gaseous RhMe2⁻, singlet, anion of: dimethylrhodium by ωB97X-D3(BJ) → zero point energy (ZPE) 1.861 eV
gaseous FeI2(CO)⁺, quartet, rearranged, cation of: carbonyldiiodoiron by ωB97X-D3(BJ) → zero point energy (ZPE) 0.238 eV, harmonic frequency of the softest vibrational mode 39 cm⁻¹, highest ν<sub>harm</sub> 2337 cm⁻¹
gaseous CF2Cl⁻, singlet, anion of: chlorodifluoromethyl radical by ωB97X-D3(BJ) → zero point energy (ZPE) 0.212 eV
gaseous V(NH2), name: amidovanadium by ωB97X-D3(BJ) → zero point energy (ZPE) 0.644 eV
gaseous Mo(PhEt)2, name: bis(ethylbenzene)molybdenum by ωB97X-D3(BJ) → zero point energy (ZPE) 8.686 eV
gaseous Ti(OH)3⁺, singlet, cation of: trihydroxotitanium by ωB97X-D3(BJ) → zero point energy (ZPE) 1.075 eV, harmonic frequency of the softest vibrational mode 91 cm⁻¹, highest ν<sub>harm</sub> 3864 cm⁻¹
gaseous MoClBr3⁻, quartet, anion of: tribromochloromolybdenum by ωB97X-D3(BJ) → zero point energy (ZPE) 0.090 eV, harmonic frequency of the softest vibrational mode 31 cm⁻¹, highest ν<sub>harm</sub> 386 cm⁻¹
gaseous Cu(PH3)⁻, singlet, in loosely held pieces, anion of: (phosphine)copper by ωB97X-D3(BJ) → zero point energy (ZPE) 0.671 eV, harmonic frequency of the softest vibrational mode 46 cm⁻¹, highest ν<sub>harm</sub> 2442 cm⁻¹
gaseous Rh(CO)4, name: tetracarbonylrhodium by ωB97X-D3(BJ) → zero point energy (ZPE) 0.846 eV
gaseous GeMe2(NMe2)⁻, singlet, anion of: (dimethylamido)dimethylgermanium by ωB97X-D3(BJ) → zero point energy (ZPE) 4.145 eV
gaseous Ni(C2Me2)(CO)3, name: (2-butyne)tricarbonylnickel by ωB97X-D3(BJ) → zero point energy (ZPE) 3.002 eV
gaseous Ga(SiH3)2⁺, singlet, cation of: bis(silyl)gallium by ωB97X-D3(BJ) → zero point energy (ZPE) 1.355 eV
gaseous CrS2, name: chromium disulfide by ωB97X-D3(BJ) → zero point energy (ZPE) 0.049 eV
gaseous AcOnBu⁻, doublet, in loosely held pieces, anion of: butyl acetate by ωB97X-D3(BJ) (remark: the ion is at best metastable) → zero point energy (ZPE) 4.541 eV
gaseous GeCl4⁺, doublet, cation of: germanium tetrachloride by ωB97X-D3(BJ) → zero point energy (ZPE) 0.156 eV, harmonic frequency of the softest vibrational mode 106 cm⁻¹, highest ν<sub>harm</sub> 550 cm⁻¹
gaseous RhH⁺, doublet, cation of: rhodium monohydride by ωB97X-D3(BJ) → zero point energy (ZPE) 0.145 eV, harmonic vibrational wavenumber 2340 cm⁻¹
gaseous SiH3Me⁺, doublet, cation of: methylsilane by ωB97X-D3(BJ) → zero point energy (ZPE) 1.563 eV, harmonic frequency of the softest vibrational mode 160 cm⁻¹, highest ν<sub>harm</sub> 3239 cm⁻¹
gaseous AlMe2(iPr), name: isopropyldimethylaluminium by ωB97X-D3(BJ) → zero point energy (ZPE) 4.469 eV
gaseous PO(OMe)2⁻, singlet, anion of: dimethoxooxophosphorus by ωB97X-D3(BJ) → zero point energy (ZPE) 2.402 eV
gaseous Ru(acac)⁻, quintet, anion of: (acetylacetonato)ruthenium by ωB97X-D3(BJ) → zero point energy (ZPE) 3.031 eV
gaseous PCl2(SMe)⁻, doublet, anion of: dichloro(methanethiolato)phosphine by ωB97X-D3(BJ) → zero point energy (ZPE) 1.135 eV, harmonic frequency of the softest vibrational mode 22 cm⁻¹, highest ν<sub>harm</sub> 3189 cm⁻¹
gaseous ReO3(NH2), name: amidotrioxorhenium by ωB97X-D3(BJ) → zero point energy (ZPE) 0.960 eV, harmonic frequency of the softest vibrational mode 104 cm⁻¹, highest ν<sub>harm</sub> 3708 cm⁻¹
gaseous OsO, name: osmium monoxide by ωB97X-D3(BJ) (remark: a ground state's spin is unsure; lacks the spin-orbit correction) → zero point energy (ZPE) 0.066 eV, harmonic vibrational wavenumber 1059 cm⁻¹
gaseous Ti(CF3)(OMe)3, name: trimethoxo(trifluoromethyl)titanium by ωB97X-D3(BJ) → zero point energy (ZPE) 3.800 eV